Computed values

With HSE06, we obtain for interstitial O near the interface of amorphous Al2O3 on amorphous InGaZn4O7 (4.4 Å into the amorphous Al2O3 from interface 1, bonded to 3 Al at charge +2, bonded to 4 Al at charge -2) (remark: one site in one model; the defect moves or rebonds away from this site; this method missed its lab check) an ε(0/-2) − E_VBM, a-InGaZn₄O₇ of 1.56 eV, a thermodynamic transition level (0/-2), energy below the conduction band minimum of amorphous InGaZn₄O₇ of 0.91 eV, an ε(0/-2) − E_VBM, a-Al₂O₃ of 1.53 eV and a thermodynamic transition level (0/-2), energy below the conduction band minimum of amorphous Al₂O₃ of 3.90 eV.